Crystal	Space group	System	Method	Remark	Result
HfZrSe2Te2	P-3m1	neutral Hf-on-Zr antisite, 48-atom cell	MVS	-	D(E) averaged from about 0.4 eV below to about 0.4 eV above EF 0.091 states/eV per atom
RuAgSn₄	#69	-	r2SCAN+SOC	-	D(E) averaged from about 0.4 eV below to about 0.4 eV above EF 0.356 states/eV per atom
LaIr₂Si₂	#69	-	r²SCAN	-	D(E) averaged from about 0.4 eV below to about 0.4 eV above EF 0.340 states/eV per atom
CaLa₂Cu₃	#123	-	rMS-RPBEl	-	D(E) averaged from about 0.4 eV below to about 0.4 eV above EF 0.812 states/eV per atom
PtNiAl₃	#156	-	PBEsol	-	D(E) averaged from about 0.4 eV below to about 0.4 eV above EF 0.231 states/eV per atom
MgScAu₂Si₂	#187	-	LDA	-	D(E) averaged from about 0.4 eV below to about 0.4 eV above EF 0.314 states/eV per atom
K₂V₂HF₃Cl₄	#69	-	N12	-	D(E) averaged from about 0.4 eV below to about 0.4 eV above EF 0.465 states/eV per atom; spin polarization near EF 99.99 %; largest atomic spin magnetic moment 1.817 μB
CaBe2Ge2-type ThCo₂P₂	-	bismuth-for-phosphorus substitution (4-fold site), 1/12 substitution	r2SCAN+rVV10	-	D(E) averaged from about 0.4 eV below to about 0.4 eV above EF 0.369 states/eV per atom; spin polarization near EF 4.85 %; net spin magnetisation per cell 4.234 μB; largest atomic spin magnetic moment 1.002 μB
RhInBi	#216	iron-for-rhodium substitution, 1/8 substitution	r²SCAN	-	D(E) averaged from about 0.4 eV below to about 0.4 eV above EF 0.423 states/eV per atom; spin polarization near EF -3.53 %; net spin magnetisation per cell 2.259 μB; largest atomic spin magnetic moment 2.729 μB
CrB-type ScSi	Cmcm	Bi substituting for Sc, 25% Bi	rMS-RPBEl	-	D(E) averaged from about 0.4 eV below to about 0.4 eV above EF 0.479 states/eV per atom
Pd₂Ge	#157	indium-for-palladium substitution (11-fold site), 1/18 substitution	PBEsol	-	D(E) averaged from about 0.4 eV below to about 0.4 eV above EF 0.213 states/eV per atom
CoNi₃Si₈	#69	neutral silicon on the nickel site (site 1 of 2), 24-atom simulation cell	r²SCAN	-	D(E) averaged from about 0.4 eV below to about 0.4 eV above EF 0.270 states/eV per atom
UFeSi	#62	cobalt-for-iron substitution, 1/8 substitution	PBEsol	-	D(E) averaged from about 0.4 eV below to about 0.4 eV above EF 1.539 states/eV per atom; spin polarization near EF 7.60 %; net spin magnetisation per cell 3.758 μB; largest atomic spin magnetic moment 0.530 μB
NbAuAl	#107	neutral aluminum monovacancy, 27-atom simulation cell	r2SCAN+SOC	-	D(E) averaged from about 0.4 eV below to about 0.4 eV above EF 0.443 states/eV per atom
Hf₂Zr₂S₇Te	#6	-	r²SCAN	-	D(E) averaged from about 0.4 eV below to about 0.4 eV above EF 0.132 states/eV per atom
Ru2CoAl3	P4/nmm	neutral Ru-on-Al antisite (8-fold site), 24-atom cell	HISS	-	D(E) averaged from about 0.4 eV below to about 0.4 eV above EF 0.338 states/eV per atom; spin polarization near EF -10.43 %; largest atomic spin magnetic moment 1.580 μB
Zr8ZnO9	P1	middle pair	PBEsol	-	D(E) averaged from about 0.4 eV below to about 0.4 eV above EF 0.281 states/eV per atom
Ti₃AgCu₄	#25	indium-for-silver substitution, 1/4 substitution	PBEsol	-	D(E) averaged from about 0.4 eV below to about 0.4 eV above EF 0.812 states/eV per atom
NbSn₂Te₂S₂Se₂	#8	-	HSE06+D3(BJ)	-	D(E) averaged from about 0.4 eV below to about 0.4 eV above EF 0.202 states/eV per atom
Y₄ZrN₅	#87	-	r2SCAN+SOC	-	D(E) averaged from about 0.4 eV below to about 0.4 eV above EF 0.144 states/eV per atom
CaLaCo₄	#216	neutral lanthanum on the calcium site, 24-atom simulation cell	HSE06	doubtful: the run may have ended in a false, metastable or unconverged electronic or spin state	D(E) averaged from about 0.4 eV below to about 0.4 eV above EF 0.540 states/eV per atom; spin polarization near EF -51.49 %; net spin magnetisation per cell 17.48 μB; largest atomic spin magnetic moment 1.772 μB
Ti5V3Al2N6	P3m1	Hf substituting for Ti (site 3 of 5), 20% Hf	PBEsol	-	D(E) averaged from about 0.4 eV below to about 0.4 eV above EF 0.501 states/eV per atom
BaPtZn₄	#51	-	r2SCAN+D3(BJ)-ATM+SOC	-	D(E) averaged from about 0.4 eV below to about 0.4 eV above EF 0.448 states/eV per atom
Hf₂Zr₃C₂N₃	#160	fluorine-for-carbon substitution (next to 3 Hf and 3 Zr), 1/8 substitution	r2SCAN+SOC	-	D(E) averaged from about 0.4 eV below to about 0.4 eV above EF 0.276 states/eV per atom